First-principles data

1. LaLuTe6, freestanding sheet, +2.4% biaxial strain in its plane: DFT-PBEsol strain energy 14.90 meV atom⁻¹, mean in-plane 2D stress (positive = tensile) 4.011 N/m
2. Mo3NbS4Se4 (P3m1, trigonal): GFN1-xTB (tight binding) single-crystal elastic constant C33 92.40 GPa, single-crystal elastic constant C44 4.51 GPa
3. HgCuLiI4 (P222, orthorhombic): DFT-PBEsol V/N 32.3 Å3/atom
4. InNiCuAg (F-43m, cubic): DFT-PBE near-Fermi-level density of states (DOS, window half-width ≈ 0.2 eV) 0.452 states/eV per atom, mean Fermi velocity ⟨vF⟩ 7.986 10⁵ m/s